We ran RPBE on Ti at the Ir/TaN coincidence phase boundary, (111) plane of Ir against the N-terminated (0001) plane of WC-type TaN (one solute atom per 1.02 nm², with TaN strained 2.7% and 2.7% to fit a 16:13 surface-cell match at 13.9° rotation) (remark: not checked against measurements; an idealized interface, with no sites tried inside the TaN) and found that its segregation energy from a substitutional site in bulk Ir (negative if bound) (most stable site) is -0.89 eV. When Pd at the coincidence interface of Ir(111) with Ti-terminated TiN(111) (substituting for Ir 1.2 Å from the interface plane, one solute atom per 1.02 nm², matched at 16:13 surface cells, rotated by 13.9°, TiN strained by 0.8% and 0.8%) is calculated with r2SCAN meta-GGA (remark: not checked against measurements; an idealized interface, with no sites tried inside the TiN), the segregation energy from a substitutional site in bulk Ir (negative if bound) is -0.25 eV. When fcc Ir Σ5 (001) twist grain boundary containing Sn (area per solute atom of 0.74 nm²) is calculated with r2SCAN meta-GGA (remark: this method missed its lab check), the segregation energy from a substitutional site in bulk Ir (negative if bound) (most stable site) is -0.86 eV. When Ru at the coherent interface of Ir(111) with Ru(0001) (1 solute per 0.77 nm², 1:1 surface unit cell match, twist angle 0°, Ru strain 0.5% and 0.5%) is calculated with r2SCAN meta-GGA (remark: not checked against measurements; an idealized interface, with no sites tried inside the Ru), the segregation energy from a substitutional site in bulk Ir (negative if bound) (most stable site) is 0.05 eV. We ran r²SCAN+rVV10 on Mn at the coincidence interface of Ir(111) with two sheets of graphene (substituting on the most open Ir site, one solute atom per 0.83 nm², matched at 13:16 surface cells, rotated by 13.9°, graphene strained by -0.5% and -0.5%) (remark: not checked against measurements; an idealized interface, with no sites tried inside the graphene) and found that its segregation energy from a substitutional site in bulk Ir (negative if bound) is -0.24 eV. We ran r2SCAN meta-GGA on silicon at the coincidence-lattice interface between the (111) face of Ir and the (0001) face of Ti (substituting on the most compressed Ir site, solute coverage 1 atom/1.02 nm², coincidence of 16:13 surface cells, twist angle 13.9°, in-plane strain in Ti of 2.7% and 2.7%) (remark: not checked against measurements; an idealized interface, with no sites tried inside the Ti; the interface's composition is only metastable; a lower structure may exist) and found that its segregation energy from a substitutional site in bulk Ir (negative if bound) is -0.09 eV. We ran RPBE on Zn at the Ir(111)‖3C-SiC(111) coincidence interface, SiC being Si-terminated (one solute atom per 0.77 nm², with SiC strained 1.9% and 1.9% to fit a 4:3 surface-cell match at 30° rotation) (remark: not checked against measurements; an idealized interface, with no sites tried inside the SiC) and found that its segregation energy from a substitutional site in bulk Ir (negative if bound) (most stable site) is -0.48 eV.